Simulation summary

TiPb$_{2}$O$_{4}$ in I4/mmm, no. 139 by WC -> theoretical lowest direct band-gap energy E$_{dir}$ 1.432 eV
CS2 in P42/mnm, +2.25% biaxial strain in the (001) plane, other dimensions held by DD-RSH-CAM -> theoretical lowest direct band-gap energy E$_{dir}$ 6.102 eV